Computed values

EV93 predicts that NaAlAsH (P6<sub>3</sub>mc) has a mean electronic relative permittivity of 5.956, a long-wavelength refractive index (mean over directions) of 2.440 and a birefringence (extraordinary less ordinary index) of -0.517.

DFT (PBEsol) gives Sb<sub>4</sub>N<sub>6</sub>S (Pnnm) (remark: doubtful) a mean electronic relative permittivity of 7.000 and a long-wavelength refractive index (mean over directions) of 2.646.

AK13 gives Ca<sub>2</sub>HfTiO<sub>6</sub> (P4/mcc) a mean electronic relative permittivity of 4.700, a long-wavelength refractive index (mean over directions) of 2.168 and a birefringence (extraordinary less ordinary index) of 0.054.

SOGGA gives Sr<sub>2</sub>MgCl<sub>6</sub> (C2/m) a mean electronic relative permittivity of 3.199 and a long-wavelength refractive index (mean over directions) of 1.788.

DFT (LDA) predicts that InBN<sub>2</sub> (R3m) (remark: doubtful) has a mean electronic relative permittivity of 7.851 and a long-wavelength refractive index (mean over directions) of 2.802.

DFT (PBEsol) predicts that Cd<sub>2</sub>InSbO<sub>6</sub> (R3) (remark: doubtful) has a mean electronic relative permittivity of 5.251 and a long-wavelength refractive index (mean over directions) of 2.292.

DFT (PBEsol) predicts that MgCdSe<sub>2</sub> (P3m1) (remark: doubtful) has a mean electronic relative permittivity of 5.952 and a long-wavelength refractive index (mean over directions) of 2.440.

In the lab, unstrained SrTiO3 (Pm-3m) shows an electronic permittivity of 6.2 (square of refractive index) and a refractive index of 2.409 (single crystal, at 589 nm, Verneuil boule). In the lab, unstrained SrTiO3 (phase not stated) shows a size of the birefringence of 0.001 (single crystal, 99% 18O-substituted, ferroelectric, approximate low-temperature maximum, zero field, rotating analyzer). PBEsol+U gives cubic SrTiO3 (Pm-3m) (+2.4% biaxial strain in the (111) plane, other dimensions held) a mean electronic relative permittivity of 5.880, a long-wavelength refractive index (mean over directions) of 2.425 and a birefringence (extraordinary less ordinary index) of -0.020.